{"formula": "ordered MgSe₀.₂₅Te₀.₇₅", "sg": "No. 160", "case": "-0.8% biaxial strain parallel to (0001)", "xc": "DFT-PBEsol", "average volume per atom [Å³/atom]": 31.2}
{"formula": "PtS₂Cl₂", "sg": "No. 12", "xc": "vdW-DF-cx", "min. optical phonon freq. at Γ (imag. as negative) [cm^-1]": 104.6}
{"formula": "YBiO₂I₂", "sg": "No. 99", "xc": "DFT (LDA)", "elastic constant C33 [GPa]": 31.48, "elastic constant C44 [GPa]": 14.04, "Poisson's ratio from the Hill-averaged bulk and shear moduli": 0.237}
{"formula": "CaZn₂GaAl", "sg": "No. 22", "xc": "r2SCAN+D3(BJ)", "N(E) within ~0.4 eV of EF [states/eV per atom]": 0.314}
{"formula": "Rh₂AgIn₃", "sg": "No. 123", "xc": "SevenNet-l3i5 (machine-learned potential)", "remark": "without LO-TO splitting", "highest-frequency Γ mode without LO–TO splitting [cm^-1]": 168}
{"formula": "Cs2KRbCa4Sb4", "sg": "I4mm", "xc": "DFT-r2SCAN", "average volume per atom [Å³/atom]": 42.1}
{"formula": "Mg₃Cu₂In", "sg": "No. 123", "xc": "DFT-HSE06", "average volume per atom [Å³/atom]": 18.1}
{"formula": "NbOsBi", "sg": "F-43m", "case": "on the lattice of NbOsSb", "xc": "PET-OMat-S (machine-learned potential)", "min. optical phonon freq. at Γ (imag. as negative) [cm^-1]": 172.4}
{"formula": "ScTiFe₃Re", "sg": "No. 160", "xc": "DFT-PBEsol", "remark": "not the ground state", "heat of formation [eV per atom]": -0.27}
{"formula": "Zr₄CN₃", "sg": "No. 6", "xc": "DFT-PBEsol", "Debye temperature from elastic constants [K]": 360.9}
{"formula": "MgZn₂O₃", "sg": "No. 139", "case": "ε_biax = +2.25% in the (001) plane, all other strains zero", "xc": "WC", "ΔE vs. the undeformed cell [meV atom⁻¹]": 11.51, "mean in-plane normal stress in the tension-positive convention [GPa]": 7.912}
{"formula": "GeSe₂ (germanium diselenide)", "sg": "No. 141", "xc": "DFT-HSE06", "remark": "without LO-TO splitting", "highest-frequency Γ mode without LO–TO splitting [cm^-1]": 167}
{"formula": "Si₅Sn", "sg": "No. 156", "xc": "DFT-r2SCAN", "remark": "doubtful: the gap is so narrow that the bands may be inverted", "electron effective mass [mₑ]": 0.28}
{"formula": "ordered Ga₀.₂Al₀.₈N", "sg": "No. 87", "case": "+1.5% strain applied along the [001] axis", "xc": "DD-r2SCANH", "computed Eg [eV]": 5.31}
{"formula": "RuNiZnGa", "sg": "No. 216", "xc": "DFT-r2SCAN", "N(E) within ~0.2 eV of EF [states/eV per atom]": 0.368, "Fermi-surface average of vF [10⁵ m/s]": 5.694, "Drude plasma energy ħω_p averaged over directions [eV]": 5.434, "(ρλ)_avg over directions [10⁻¹⁶ Ω m²]": 11.26}
{"formula": "MgAu₂ZnSn", "sg": "No. 156", "xc": "vdW-DF3-opt1", "remark": "doubtful", "N(E) within ~0.2 eV of EF [states/eV per atom]": 0.273}